DFT results

When one C atom on free-standing monolayer 1H-WSe2 with one Se vacancy in the upper face (at the transition state for passing through) is calculated with HSE06-D3(BJ) on r2SCAN+rVV10 geometries (remark: bonds of the sheet break open), the calculated Eg at Γ (80-atom periodic sheet) is 1.16 eV. When Au on Al's site in InAl3P4 (space group P-43m) (an ordered alloy) is calculated with r2SCAN with HSE06 band edges, the lowest stable charge state q is -2 e. When Ir randomly substituted for Cu in tetragonal CuAl₂ (space group I4/mcm) (c = 2.9/100 per lattice site, or 9% relative to Cu sites only) is calculated with PBEsol, the closest Ir···Ir contact is 2.68 Å, the closest Ir···Cu contact is 2.46 Å, the closest Ir···Al contact is 2.51 Å, the closest Cu···Cu contact is 2.31 Å, the closest Cu···Al contact is 2.51 Å and the closest Al···Al contact is 2.69 Å. When Ir on Zr's site in monoclinic ZrO2 (space group P21/c) (net spin 1 μB at charge 0 and 0 μB at charge -1) is calculated with r2SCAN + one-dimensional multiphonon theory with HSE06 coupling (remark: the host also self-traps holes; from an extrapolated curve; other routes probably dominate; such values missed their lab check badly, and real capture can be far faster), the direct multiphonon hole capture cross-section at 300 K, charge state -1 is 7.5e-20 cm².